Simulation summary

According to rev-vdW-DF2, the CHCC(O)CHCHCC/Rh(100) adsorption system has a net Bader charge of the adsorbate of -0.97 e, a ΔΦ_ads at an area of 1.16 nm² per adsorbate of 0.06 eV and a highest harmonic wavenumber of the adsorbate of 3028 1/cm.
According to PBEsol (partly with r²SCAN force constants) + T-matrix and Boltzmann transport, F on Te's site in ZnTe in F-43m (charge +1, F relaxed off the site, no free-carrier scattering, 1e20 defects/cm³) (remark: the same calculation in r2SCAN missed its lab check on dopants that give free carriers; the defect's scattering is probably a little low) has a mode-averaged phonon-defect scattering rate at 0.5 THz with only the interatomic force constants (IFCs) perturbed of 0.98 ns⁻¹, a mode-averaged phonon-defect scattering rate at 1 THz with only the interatomic force constants (IFCs) perturbed of 84 ns⁻¹, a mode-averaged phonon-defect scattering rate at 1.5 THz with only the interatomic force constants (IFCs) perturbed of 61 ns⁻¹ and a mode-averaged phonon-defect scattering rate at 2 THz with only the interatomic force constants (IFCs) perturbed of 65 ns⁻¹.
According to GGA-PBEsol, the band of the O-H stretch of hydrogen-bonded OH bonded to two Hf (the lower in wavenumber of 2 such; one mode per cell) at the reacting site after the step O-H* + MoF6 → O-MoF5* + HF on hydroxylated (1̄11) face of monoclinic-phase HfO₂ with singly coordinated OH at 2.3 nm⁻² and bridging OH at 2.3 nm⁻² (1.3 nm² cell) (remark: other bonds also changed, which the equation doesn't show; the product may have lower forms) has an avg. bond length (stretching bonds) of 1.030 Å.
At the HSE level, C on O's site next to Ti on Hf's site in HfZrO4 in Pc (polar orthorhombic phase, Hf and Zr in alternate (001) planes, charge +1, spin 1/2, on the O site with 2 Hf and 1 Zr at a mean 2.11 Å, about C1 symmetry, nucleus: Ti with 6 O at 1.96 to 2.33 Å and 1 C at 2.02 Å, part of the defect, 2.02 Å from the atom with the most spin) (remark: not checked against measurements; this charge is never the stable one) shows an e²qQ/h of ⁴⁷Ti of -54.6 MHz and an EFG asymmetry parameter η of 0.78.
At the DD-PBE0 on HSE06 geometries level, Li on C's site in C in Fd-3m (charge -2, spin 1/2, about C3v symmetry, nucleus: C with 3 C at 1.47 to 1.50 Å and 1 Li at 1.70 Å, 2.8 Å from the atom with the most spin, mean of 3 alike) shows an isotropic ¹³C hyperfine coupling constant of 19.9 MHz, a ¹³C anisotropic hyperfine parameter b (A∥ = a + 2b) of 9.94 MHz and an atomic spin population (Voronoi partitioning) of 0.077 electrons.
At the RPBE level, the tantalum-containing Σ = 5 (001) twist boundary in face-centred cubic Ir (1.35 solute atoms per nm²) (remark: the same calculation in r2SCAN missed its lab check) shows an impurity segregation energy at its preferred segregation site, relative to its preferred site in bulk iridium (negative if bound) of -0.23 eV.
At the r²SCAN on r²SCAN+rVV10 geometries level, one NH3 molecule in glassy SiO_x at x = 1.5 (Si₄₄O₆₆ structural model) (at one cell's bottleneck, in a ring of 9 Si and 6 O atoms, centred 1.85 Å from the nearest atom of the undisturbed glass, closest contact H to O 1.90 Å) (remark: not checked against measurements; the glass is a bond-switching model; for the intact gas, which may also react with the glass) shows an ETS − E_gas for permeation (TS: highest point of the easiest path through the glass, gas: free-gas reference state) of 1.07 eV and a diffusion activation energy ED (maximum along the most favourable pathway through the glass, measured from the most stable site) of 1.47 eV.
According to HSE06 on r²SCAN geometries, an H atom (of a hydroxyl; nearest O at 1.025 and 1.54 Å; its O has Zn at 2.01 Å (which has 4 O), Zn at 2.06 Å (3 O), Zn at 2.08 Å (5 O)) at interstitial H (charge -1; as a hydroxyl; nearest metals Zn at 2.3 Å, Zn at 2.5 Å, Zn at 2.5 Å, Zn at 2.6 Å and Zn at 2.9 Å) in amorphous In-Ga-Zn oxide (In:Ga:Zn = 1:1:4) (remark: such values missed their lab check, which had only other elements; a learned potential made the glass; metals trap two of the electrons, and in HSE06 such forms are almost never as stable as charge +1; includes a lasting rearrangement of the glass) has a ²H C_Q of 0.142 MHz and an EFG asymmetry parameter η of 0.04.
According to LAK ΔSCF on r²SCAN geometries, a Ga atom (with a share of the trapped electrons; neighbours O at 1.83, 1.88 and 1.95 Å; nearest metal In at 2.63 Å; 2.48 Å from the defect) at an O vacancy (charge 0; the missing O was bonded to 1 In, 1 Ga and 1 Zn; nearest metals Zn at 2.1 Å, In at 2.3 Å, Ga at 2.5 Å, Ga at 2.6 Å and Zn at 3.2 Å) in amorphous 3:2:1 indium-gallium-zinc oxide (remark: not checked against measurements; a learned potential made the glass) has a core-electron binding energy shift ΔCEBE of Ga 2p from the Ga mean in the defect-free film of -0.28 eV.
At the DFT-LDA level, polar orthorhombic (Pca21) ZrO₂ with La on 6.25% of the cation sites and compensating vacancies on 1.56% of the O sites (clamped to the polar phase's (001) plane at -1% biaxial strain, in its own lowest orientation, one quasi-random Zr30La2O63 cell) (remark: not checked against measurements) shows a ΔE vs. polar Pca21 film of 0.0 meV per formula unit.
According to PBEsol on HSE06 geometries, a defect pair of a scandium substitutional on gallium and a nitrogen self-interstitial in gallium nitride (charge 0, spin 1/2, about C1 symmetry, nucleus: Sc with 5 N at 2.01 to 2.16 Å, part of the defect, 2.01 Å from the atom with the most spin) has an atomic spin population (Voronoi partitioning) of 0.001 electrons.
At the r²SCAN level, an O atom (bonded to 4 Zn; 3.07 Å from the defect) at interstitial H (charge +1; as a hydroxyl; nearest metals Zn at 2.4 Å, Zn at 2.4 Å, Zn at 2.5 Å, Zn at 2.6 Å and Zn at 2.8 Å) in amorphous gallium-zinc oxide (1:5 Ga:Zn) (remark: such values missed their lab check; a learned potential made the glass; includes a lasting rearrangement of the glass) shows an electric quadrupole coupling constant C_Q of the O-17 nucleus of 3.70 MHz and an EFG asymmetry parameter η of 0.54.
At the r²SCAN+rVV10 + harmonic transition-state theory on rescaled r²SCAN geometries and vibrations level, O migration by the interstitial mechanism in VC in Fm-3m (at rest O takes a site of C and pushes that atom out) (remark: not checked against measurements; run without spin, though r2SCAN would give the crystal moments; a lower path may have been missed; most of the impurity would be trapped at vacancies, so a measured diffusivity would be lower) shows a log₁₀ D (D in m²/s) at 100 °C of -60.3, a log₁₀ D (D in m²/s) at 400 °C of -36.7, a log₁₀ D (D in m²/s) at 800 °C of -25.7, an Arrhenius activation energy Ea of diffusion at 400 °C of 3.92 eV and a base-10 logarithm of the Arrhenius prefactor for diffusion in m²/s at 400 °C of -7.4.
At the HSE level, an antimony substitutional on aluminum in rhombohedral lanthanum aluminate in No. 167 (net spin 0 μB at charge +2 and 1 μB at charge +1) (remark: one charge is never the lowest (negative U)) shows a configuration-coordinate difference ΔQ between the q = +2 and q = +1 equilibrium geometries of 1.60 amu^½ Å and a largest shift in atomic position between the relaxed +2 and +1 charge states of 0.11 Å.
According to r²SCAN, Zr on Al's site near the interface of amorphous ZrO2 on amorphous Al2O3 (1.0 Å into the amorphous Al2O3 from interface 1, at a site bonded to 5 O) (remark: one site in one model; not converged with the cell's size; the same calculation in HSE06 missed its lab check) has an effective correlation energy U (negative for negative-U behavior), charge state 0 of -0.18 eV.
At the rev-vdW-DF2 level, the reaction Ru(acac)2(CO)₂* → Ru(acac)(CO)₂* + acac* on Ru(101̄5) precovered with 8.9 H per nm² (1.69 nm² cell, acac: acetylacetonate) (remark: this method missed its lab check on clean surfaces' barriers; the barrier may be too high, as the path starts above the reactants' lowest state; the clean surface was searched harder than the layer; DFT didn't follow the whole path; it binds differently on the clean surface; the clean surface's value is doubtful) shows a change in apparent activation energy relative to the clean surface, both measured from the gas phase of 1.35 eV.
At the RPBE level, an O vacancy near the interface of SiO₂ on the polar faces of GaN (1.2 Å into the amorphous SiO2 from interface 1, the Ga face, (0001), of GaN against SiO2, total charge 0, reaction: the O vacancy + H2 → 2 H on its cations) (remark: one path at one site in one model; more than one step, with one saddle converged; not checked against measurements) shows a transition-state energy, ETS, with the bare neutral site and H₂ in the gas phase as the energy zero of 1.95 eV.
According to r²SCAN ΔSCF on r²SCAN+rVV10 geometries, a Cl atom (in ClMoO2; bonded to Mo) of reacted MoO2Cl2 (split into ClMoO2 (on O and Y) and Cl (on Y)) on fluorinated (111)-oriented bixbyite Y₂O₃ surface with 3.1 μ-F per nm² (coverage 0.52 per nm²) (remark: not checked against measurements; other products may be lower) has a Cl 2p3/2 binding energy shift relative to Cl bonded to Mo in gas-phase MoO₂Cl₂ of -1.71 eV, a Cl 2p3/2 BE shift, initial-state part (reference: Cl bonded to Mo in gas-phase MoO₂Cl₂) of -0.68 eV and a final-state contribution to the Cl 2p3/2 core-level shift relative to Cl bonded to Mo in gas-phase MoO₂Cl₂ of -1.03 eV.
At the r²SCAN+rVV10 on rescaled PBEsol geometries level, the open [112̄] step on the (111) surface of copper in No. 225 (unreconstructed, one layer high) (remark: not checked against measurements; not resolved from the numerical error) shows a step interaction parameter A (E_int/L = A/w² for step length L and terrace width w) of 101 meV Å.
According to LAK on r²SCAN geometries, a Zn atom (with a share of the trapped electrons; neighbours O at 1.94, 1.95 and 2.03 Å; nearest metal In at 2.50 Å; 3.86 Å from the defect) at an O vacancy holding one H (charge -1; as H on metal; the missing O was bonded to 3 In and 1 Zn; nearest metals Zn at 1.7 Å, In at 1.9 Å, In at 2.7 Å, Zn at 3.1 Å and In at 3.2 Å) in amorphous In-Ga-Zn oxide (In:Ga:Zn = 5:1:6) (remark: such values missed their lab check; a learned potential made the glass; metals trap two of the electrons, and in HSE06 such forms are almost never as stable as charge +1) has a ⁶⁷Zn NMR quadrupolar coupling parameter C_Q of 10.6 MHz and an EFG asymmetry parameter η of 0.83.
According to r²SCAN, Sn substituting for Ti at the (131) twin boundary in C54 TiSi2 (substituting for Ti 0.4 Å from the boundary plane, one solute atom per 0.73 nm², with a the shortest axis and c the longest) (remark: not checked against measurements) has a segregation energy E_seg (zero: solute substituting in bulk TiSi₂, negative: bound) of -0.18 eV.
According to rev-vdW-DF2, the band of the antisymmetric C-H stretch of CH3 bonded to Ga (4 modes per cell) at the reacting site after the step Ga(CH3)3(g) → Ga(CH3)2* + CH3* (at two bonded surface atoms (bare Si and bare Si)) on otherwise H-covered Si(110) (1.3 nm² cell) (remark: the product may have lower forms) has an avg. bond length (stretching bonds) of 1.101 Å.
At the HSE level, As on Ga's site next to Mg on Ga's site in zinc-blende GaAs in F-43m (in its lowest form at each charge) shows a ΔEf (q = -1, EF = E_VBM) at a hydrostatic volume change ΔV/V0 = -1.5% of 119 meV, a ΔEf (q = -1, EF = E_VBM) at a hydrostatic volume change ΔV/V0 = +1.5% of -118 meV, an E_f(ε) − E_f(0) for charge state q = -1 with EF at the VBM, biaxial strain ε = -2% in the (001) plane, most favorable orientation of 59 meV, an E_f(ε) − E_f(0) for charge state q = -1 with EF at the VBM, biaxial strain ε = +2% in the (001) plane, most favorable orientation of -351 meV, a formation enthalpy change of the defect in charge state -1 with uniaxial loading along [110] to -1% strain, preferred orientation, Fermi energy at the valence-band edge of -45 meV and a formation enthalpy change of the defect in charge state -1 with uniaxial loading along [110] to +1% strain, preferred orientation, Fermi energy at the valence-band edge of -111 meV.
According to HSE, polar orthorhombic (Pca21) HfO2 with La on 3.12% of the cation sites, Y on 3.12% of the cation sites and compensating vacancies on 1.56% of the O sites (stress-free, one quasi-random Hf30LaYO63 cell, single domain, axis 1 the long one and 3 along the polarization as counted from fluorite) (remark: not checked against measurements) has an elastic tensor component C44 of 93 GPa, an elastic tensor component C55 of 82 GPa and an elastic tensor component C66 of 120 GPa.
According to BEEF-vdW on rescaled rev-vdW-DF2 geometries, subsurface interstitial N under the Mo(111) surface (the most weakly bound atom of an adsorbed layer of 9.7 N atoms/nm² (5 per cell), with the others left on the surface, most stable site up to 2.15 Å deep) (remark: the same calculation in rev-vdW-DF2 missed its lab check on pure metals; the layer reconstructs the surface, and other reconstructions may be lower; metastable, as a structure with one of the layer's atoms under the surface lies lower) has an energy relative to adsorbed N of 1.03 eV.
According to HSE06 on r²SCAN geometries, a Zn atom (bonded to 4 O; 3.54 Å from the defect) at an O vacancy (charge 0; the missing O was bonded to 2 Ga and 1 Zn; nearest metals Ga at 1.6 Å, Zn at 1.8 Å, Ga at 2.3 Å, Ga at 2.5 Å and Zn at 3.4 Å) in amorphous gallium-zinc oxide (2:1 Ga:Zn) (remark: such values missed their lab check; a learned potential made the glass) has a ⁶⁷Zn NMR quadrupolar coupling parameter C_Q of 11.8 MHz.
At the DD-RSH-CAM level, a lead substitutional on magnesium in Mg₃CdTe₄ in No. 215 (an ordered alloy) shows a full width at half maximum of the emission band at 300 K for electron capture at charge +1 of 0.29 eV.
According to r²SCAN-D4//ωB97X-D3(BJ), the reactant complex of the gas-phase protolysis RhH2Cl + H2 → RhH3 + HCl (singlet) (remark: not checked against measurements) has a relative enthalpy ΔH at 298 K (isolated reactants taken as zero) of -116.3 kJ mol⁻¹.
According to PBEsol on rescaled r²SCAN geometries (VASP), S on C's site at the quadruple Shockley stacking fault (4,4) on (0001) in SiC in P63mc (4H polytype, Zhdanov numbers counted towards the Si face, charge 0) (remark: not checked against measurements; the charge may not stay on the guest; a lower structure may be missing) has an E_seg (site nearest the SF plane vs. bulk h site, negative = bound) of -0.678 eV and a minimum segregation energy near the stacking fault (bulk h-site reference, negative for binding) of -0.906 eV.
At the HSE06 (partly with r²SCAN force constants) + T-matrix level, a vacancy on O's site in bixbyite In2O3 in Ia-3 (charge +2) (remark: not checked against measurements; the defect's scattering is probably a little low; a charged defect's resonance can depend on the cell's size; the change in the bonds probably reaches beyond the atoms calculated; a lower structure may have been missed; this charge state may not be the stable one) shows a lowest resonance frequency of phonon scattering from scattering phase shifts, sharp and broad resonances alike of 3.2 THz.
At the r²SCAN-D4/SMD//B3LYP-D4 level, the aqueous cleavage of the Si-As bond of SiF3-AsH2 (a cluster model of arsenic-doped silicon) by F⁻ (3 further explicit waters, etchant at 1 mol/L, associative path) (remark: this method missed its lab check; the change with temperature is unreliable) shows a decadic logarithm of the Eyring–Polanyi rate per bond in s⁻¹ at 80 °C with etchant at 1 mol dm⁻³ of 6.6.
According to HSE06 on r²SCAN geometries, an O atom (bonded to 3 In and 1 Ga; 3.11 Å from the defect) at interstitial H (charge -1; as H on metal; nearest metals In at 1.7 Å, Ga at 2.6 Å, In at 2.7 Å, Ga at 2.8 Å and Zn at 2.8 Å) in amorphous 1:4:1 indium-gallium-zinc oxide (remark: such values missed their lab check; a learned potential made the glass; usually not the lowest form at this charge) has an electric quadrupole coupling constant C_Q of the O-17 nucleus of -2.86 MHz.